Simulation summary

r²SCAN run on trigonal Ca3SeS2 (No. 164) finished: modulus of rigidity = 40.6 GPa, modulus of elasticity = 98.8 GPa, Poisson's ratio σ = 0.22, D_calc = 3.03 g/cm3, bulk modulus B = 58.0 GPa, elastic anisotropy (universal index) = 0.25
r²SCAN run on tetragonal Ga5PdY (No. 123) finished: modulus of rigidity = 41.5 GPa, modulus of elasticity = 107 GPa, Poisson's ratio σ = 0.29, D_calc = 7.02 g/cm3, bulk modulus B = 86.1 GPa, elastic anisotropy (universal index) = 0.28
r²SCAN run on Na2B12H12 (P21/c) finished: modulus of rigidity = 6.7 GPa, modulus of elasticity = 17.4 GPa, Poisson's ratio σ = 0.29, D_calc = 1.22 g/cm3, bulk modulus B = 12.6 GPa, elastic anisotropy (universal index) = 1.5
r²SCAN run on tetragonal Ga2PdRhSr (No. 129) finished: modulus of rigidity = 18.6 GPa, modulus of elasticity = 52.6 GPa, Poisson's ratio σ = 0.41, D_calc = 7.46 g/cm3, bulk modulus B = 97.0 GPa, elastic anisotropy (universal index) = 2.7
r²SCAN run on half-Heusler PbAuEr finished: modulus of rigidity = 40.4 GPa, modulus of elasticity = 105 GPa, Poisson's ratio σ = 0.29, D_calc = 12.4 g/cm3, bulk modulus B = 83.9 GPa, elastic anisotropy (universal index) = 0.14
r²SCAN run on rhombohedral Mg7Y2 (No. 166) finished: modulus of rigidity = 27.7 GPa, modulus of elasticity = 68.1 GPa, Poisson's ratio σ = 0.23, D_calc = 2.53 g/cm3, bulk modulus B = 42.2 GPa, elastic anisotropy (universal index) = 0.02
r²SCAN run on Sm2Mo2C3 (C2/m) finished: modulus of rigidity = 71.0 GPa, modulus of elasticity = 185 GPa, Poisson's ratio σ = 0.31, D_calc = 8.04 g/cm3, bulk modulus B = 158 GPa, elastic anisotropy (universal index) = 0.39
r²SCAN run on β-SnNa finished: modulus of rigidity = 12.0 GPa, modulus of elasticity = 29.7 GPa, Poisson's ratio σ = 0.24, D_calc = 3.96 g/cm3, bulk modulus B = 19.3 GPa, elastic anisotropy (universal index) = 0.12
r²SCAN run on tetragonal GaNiTa4 (No. 97) finished: modulus of rigidity = 89.5 GPa, modulus of elasticity = 236 GPa, Poisson's ratio σ = 0.32, D_calc = 14.6 g/cm3, bulk modulus B = 215 GPa, elastic anisotropy (universal index) = 0.14
r2SCAN+rVV10 run on C4H6N2O7SSr (P-1) finished: modulus of rigidity = 11.7 GPa, modulus of elasticity = 31.2 GPa, Poisson's ratio σ = 0.33, D_calc = 2.30 g/cm3, bulk modulus B = 27.7 GPa, elastic anisotropy (universal index) = 4.5
r²SCAN run on rhombohedral Zr3Mn3S8 (No. 166) finished: modulus of rigidity = 26.2 GPa, modulus of elasticity = 70.7 GPa, Poisson's ratio σ = 0.35, D_calc = 3.92 g/cm3, bulk modulus B = 77.8 GPa, elastic anisotropy (universal index) = 0.39
r²SCAN run on cubic NbGaBa2O6 (No. 225) finished: modulus of rigidity = 92.2 GPa, modulus of elasticity = 234 GPa, Poisson's ratio σ = 0.27, D_calc = 6.76 g/cm3, bulk modulus B = 169 GPa, elastic anisotropy (universal index) = 0.48
r²SCAN run on orthorhombic Pd2Mg5Y (No. 71) finished: modulus of rigidity = 23.4 GPa, modulus of elasticity = 62.2 GPa, Poisson's ratio σ = 0.33, D_calc = 4.17 g/cm3, bulk modulus B = 61.3 GPa, elastic anisotropy (universal index) = 1.9
r²SCAN run on TbNiAl (P-62m) finished: modulus of rigidity = 39.5 GPa, modulus of elasticity = 104 GPa, Poisson's ratio σ = 0.32, D_calc = 7.53 g/cm3, bulk modulus B = 97.4 GPa, elastic anisotropy (universal index) = 0.74
r²SCAN run on MnPt2 (Cmcm) finished: modulus of rigidity = 79.9 GPa, modulus of elasticity = 212 GPa, Poisson's ratio σ = 0.32, D_calc = 16.5 g/cm3, bulk modulus B = 201 GPa, elastic anisotropy (universal index) = 0.63
r²SCAN run on LaCoAsN (P4/nmm) finished: modulus of rigidity = 78.0 GPa, modulus of elasticity = 198 GPa, Poisson's ratio σ = 0.27, D_calc = 7.55 g/cm3, bulk modulus B = 141 GPa, elastic anisotropy (universal index) = 0.08
r2SCAN+rVV10 run on rhombohedral CoY (No. 166) finished: modulus of rigidity = 27.1 GPa, modulus of elasticity = 70.9 GPa, Poisson's ratio σ = 0.31, D_calc = 5.44 g/cm3, bulk modulus B = 61.4 GPa, elastic anisotropy (universal index) = 1.2
r²SCAN run on cubic Laves phase LuAl2 (Fd-3m) finished: modulus of rigidity = 72.7 GPa, modulus of elasticity = 172 GPa, Poisson's ratio σ = 0.19, D_calc = 6.65 g/cm3, bulk modulus B = 91.3 GPa, elastic anisotropy (universal index) = 0.05 [observed: density 6.552 g/cm³ (X-ray density)]
r²SCAN run on SrPdPtO6 (P312) finished: modulus of rigidity = 39.1 GPa, modulus of elasticity = 104 GPa, Poisson's ratio σ = 0.33, D_calc = 6.39 g/cm3, bulk modulus B = 91.6 GPa, elastic anisotropy (universal index) = 0.80
r²SCAN run on orthorhombic ZrCuKF7 (No. 63) finished: modulus of rigidity = 23.6 GPa, modulus of elasticity = 62.4 GPa, Poisson's ratio σ = 0.32, D_calc = 4.06 g/cm3, bulk modulus B = 54.9 GPa, elastic anisotropy (universal index) = 2.3
r²SCAN run on cubic ZnCuPtPd (No. 216) finished: modulus of rigidity = 63.5 GPa, modulus of elasticity = 171 GPa, Poisson's ratio σ = 0.35, D_calc = 13.1 g/cm3, bulk modulus B = 189 GPa, elastic anisotropy (universal index) = 2.0
r²SCAN run on cubic Ga2Ir3La5 (No. 199) finished: modulus of rigidity = 21.6 GPa, modulus of elasticity = 59.3 GPa, Poisson's ratio σ = 0.37, D_calc = 9.44 g/cm3, bulk modulus B = 78.2 GPa, elastic anisotropy (universal index) = 0.12
r²SCAN run on orthorhombic Au3PtSr4 (No. 25) finished: modulus of rigidity = 21.2 GPa, modulus of elasticity = 55.2 GPa, Poisson's ratio σ = 0.30, D_calc = 8.23 g/cm3, bulk modulus B = 46.1 GPa, elastic anisotropy (universal index) = 0.21
r²SCAN run on hexagonal Al3Pt2La (No. 191) finished: modulus of rigidity = 59.1 GPa, modulus of elasticity = 154 GPa, Poisson's ratio σ = 0.30, D_calc = 9.09 g/cm3, bulk modulus B = 128 GPa, elastic anisotropy (universal index) = 0.06